compound & space group & case & functional & remark & result \\
\hline
Ca2ZnO3 & #71 & - & DFT-r2SCAN & - & net spin moment 0.00 μ_B/atom \\
(120) Y2TeO6 surface & #19 & slab: large & the study of adsorption in HSE06+D4 (starting from r2SCAN's structures) & - & ΔE_ads(OH) at the HSE06-D4 level 0.38 eV \\
Sr3Ge2As4 & #10 & - & DFT-r2SCAN & - & ρ_calc 4.78 g/cm^3; cohesion energy 3.64 eV/atom; D(EF) 0.059 per eV per atom \\
Sm3AlO6 & #36 & - & DD-RSH-CAM & 4f levels left out & calculated band gap energy Eg from DD-RSH-CAM 7.25 eV \\
ErBiS3 & #62 & - & r2SCAN+rVV10 & - & cell volume per atom 24.4 A^3/atom \\
(1-10) Ca12Ga8Al3Si12AsN36 surface & #1 & - & DFT-r2SCAN & - & surface formation energy 1.75 J m-2 \\
CaHo2MgSe4 & #139 & - & DFT-r2SCAN & - & E_f -1.88 eV/atom \\
K4Mn15S21 & #12 & - & DFT-r2SCAN & - & cell volume per atom 19.5 A^3/atom \\
ScTi4N4 & #12 & - & DFT-r2SCAN & - & E_f -1.83 eV/atom \\
LaSb3O6(PO4)2 & #166 & - & r2SCAN+rVV10 & - & net spin moment 0.00 μ_B/atom \\
Y3Sc7O14 & #38 & - & DFT-r2SCAN & - & shear modulus μ 100 GPa; modulus of elasticity 254 GPa \\
(31-4) Sc2HfO5 surface & #15 & - & DFT-r2SCAN & - & surface formation energy 1.34 J m-2 \\
(111) Pt2Sb surface & #62 & - & DFT-r2SCAN & - & surface formation energy 0.56 J m-2 \\
Th2Ta2O9 & #20 & - & DFT-r2SCAN & - & shear modulus μ 79 GPa; modulus of elasticity 208 GPa \\
Ni8O7 & #11 & - & DFT-r2SCAN & - & maximum local magnetic moment 1.57 μ_B; Js 0.00 T; Fermi-level spin polarization magnitude 0.00 %; min(E_non-FM) − EFM -146 meV per magnetic atom \\
CaYMgNbO6 & #4 & - & DFT-r2SCAN & - & net spin moment 0.00 μ_B/atom \\